Within B2GP-PLYP-D3(BJ)//ωB97X-D3(BJ), the gas-phase dissociative ionization e⁻ + LuH2 → LuH⁺ + H + 2 e⁻ (remark: not checked against measurements) is found to have a thermochemical threshold at 0 K of 8.76 eV.